Computed values

| Compound | System | Theory | Remark | Mean length of the stretching bonds [Å] |
|---|---|---|---|---|
| hydroxylated α-cristobalite SiO2(101) (single silanols, 4.9 OH/nm²) | band of the antisymmetric Sn-O stretch of OH bonded to Sn (one mode per cell) at the reacting site before the step Sn-O-H* + HfCl4 → Sn-O-HfCl3* + HCl (earlier: SnCl4 binds at O-H and loses Cl as HCl, then H2O replaces the grafted group's Cl with OH, releasing HCl (three times)), 1.6 nm² supercell | DFT-PBEsol | - | 1.999 |
| a-InGaZnO4 with 6.9 surface OH sites per nm² | band of the Ga-O stretch of OH bonded to Ga (the lower in wavenumber of 2 such; one mode per cell) at the reacting site after the step O-H* + AlMe3 → O-AlMe2* + CH4, 1.2 nm² supercell | rev-vdW-DF2 | one small patch, and a learned potential made the glass; the product may have lower forms | 1.841 |